{"formula": "Mg2In3MnS8", "sg": "R-3m", "xc": "r2SCAN", "volume [Å^3/atom]": 22}
{"formula": "C₂₆H₂₆S₂", "sg": "#2", "xc": "r2SCAN+rVV10", "harmonic average of the effective mass of holes over crystal directions [m_e]": 2.037}
{"formula": "BaSrMnO₄", "sg": "#107", "xc": "MS-PBEl", "largest on-site spin moment [Bohr magnetons]": 2.659}
{"formula": "PbSrAsSbO₆", "sg": "#216", "xc": "HSE06", "volume [Å^3/atom]": 13}
{"formula": "Ru₄PtCu₃Al₈", "sg": "#38", "xc": "PET-OMat-S (machine-learned potential)", "incompressibility [GPa]": 160}
{"formula": "Ni₂Se", "sg": "#63", "xc": "HSE06", "calculated E_gap [eV]": 0.0}
{"formula": "SbGaO₂S", "sg": "#99", "xc": "PBEsol", "incompressibility [GPa]": 107}
{"formula": "ordered Al₀.₅Ga₀.₅P₀.₂₅As₀.₇₅", "sg": "#216", "xc": "PBEsol", "ν_VRH": 0.258, "Vickers hardness (empirical model) [GPa]": 6.477, "polycrystalline longitudinal elastic wave velocity vl [km s⁻¹]": 5.591, "aggregate shear-wave velocity VS [km s⁻¹]": 3.192, "elastic Debye temperature θD [K]": 376.1}
{"formula": "lanthanum ferrite", "sg": "#74", "xc": "PBEsol+DMFT", "largest screened d-shell local moment in the paramagnetic phase [Bohr magnetons]": 4.614, "largest instantaneous d-shell magnetic moment [Bohr magnetons]": 4.649}
{"formula": "ScSb₃S₃Te₃", "sg": "#6", "xc": "HSE06+D3(BJ)", "calculated E_gap [eV]": 0.7}
{"formula": "Fe4Pt", "sg": "I4/m", "case": "spins parallel", "xc": "PBEsol+SOC", "largest on-site spin moment [Bohr magnetons]": 2.586, "maximum magnitude of the site-projected orbital moment [Bohr magnetons]": 0.088}
{"formula": "Pd₂AuIn₄", "sg": "#12", "xc": "r2SCAN", "incompressibility [GPa]": 89}
{"formula": "Cu₂PtNiAl₄", "sg": "#42", "xc": "optPBE-vdW", "remark": "doubtful: it includes the strain energy of another functional's geometry", "heat of formation [eV/atom]": -0.5}
{"formula": "Sc2PdSb3", "sg": "P-4m2", "case": "+0.75% biaxial strain in the (001) plane", "xc": "r2SCAN", "lattice parameter a [Å]": 3.954, "c-axis length [Å]": 8.814, "mass density [g/cm3]": 6.768, "average distance from each atom to its closest neighbor [Å]": 2.930, "shortest Sb–neighbor distance in the first coordination shell [Å]": 2.796, "maximum first-shell bond length around antimony [Å]": 3.476}
{"formula": "TiCo₂NiSi₅", "sg": "#156", "xc": "PBEsol", "volume [Å^3/atom]": 13}
{"formula": "YPd", "sg": "#63", "xc": "r2SCAN", "mean density of states in a window of roughly ±0.2 eV centred on EF [states/eV per atom]": 0.652, "mean Fermi speed [10⁵ m/s]": 4.956, "GH [GPa]": 28.10, "Young's modulus (Voigt–Reuss–Hill average) [GPa]": 76.27, "ν_VRH": 0.357, "polycrystalline longitudinal elastic wave velocity vl [km s⁻¹]": 4.167}